Calculations on A15 CoV₃ (+3% strain applied along the [110] axis) with PET-OMat-S (machine-learned potential) yield an E(ε) − E(0) of 7.748 meV atom⁻¹ and an axial stress under uniaxial loading (tensile positive) of 6.755 GPa.

With DFT (r2SCAN), we obtain for AgO₂Sb (space group R-3m, No. 166) (remark: doubtful) a formation energy per atom of -0.3 eV atom⁻¹.

With hybrid DFT (HSE06), we obtain for AsIn₃Sb₂ (space group P-3m1, No. 164) (P3m1 ordering, 17% unlike pairs) (remark: doubtful: a label or description may not fit the structure that was computed) a calculated E_gap of 0.0 eV.

Calculations on S₄SeZr (space group P2/m, No. 10) with HSE06+D3 yield a calculated direct band gap of 1.648 eV, a Hill shear modulus of 19.61 GPa, a polycrystalline Young's modulus (Hill) of 48.19 GPa and a Poisson's ratio (Voigt–Reuss–Hill average) of 0.229.

With DFT (r2SCAN), we obtain for Ca₃HfMnO₉Ti (space group P3m1, No. 156) a formation energy per atom of -3.2 eV atom⁻¹.

Calculations on MoO₉Sr₃Y₂ (space group P-3m1, No. 164) (at the lattice parameters of Ba₃Y₂MoO₉) with hybrid DFT (HSE06) yield a calculated E_gap of 3.2 eV.

With DFT (PBEsol), we obtain for AlPd₃ (space group I4/mmm, No. 139) a density of states within about 0.2 eV of the Fermi energy of 0.501 states/eV per atom, a mean magnitude of the group velocity on the Fermi surface of 4.938 10⁵ m/s and an energy relative to the Pm-3m phase of 4.22 meV atom⁻¹.

Calculations on Hg₂PbS₆Zn₃ (space group P1, No. 1) (at the lattice parameters of Zn₃CdHg₂S₆) with MACE-MPA-0 (machine-learned potential) yield a bulk modulus K of 67 GPa.

Calculations on AsBa₂Br (space group R-3m, No. 166) with DFT (LDA) (remark: doubtful) yield a harmonic average of the effective mass of holes over crystal directions of 1.252 m0.

With M08-SO, we obtain for BaFeTeO6 (space group P312) a max. atomic spin moment ms of 2.344 μ_B.

Calculations on Au₅Cu₃ (space group I4mm, No. 107) with DFT (PBEsol) (remark: without LO-TO splitting) yield a top zone-centre optical mode of 207 cm⁻¹.

Calculations on CSnY₂ (space group P6₃/mmc, No. 194) (-3.6% strain applied along the [11-20] axis) with DFT (PBEsol) yield an average volume per atom of 21 Å3/atom.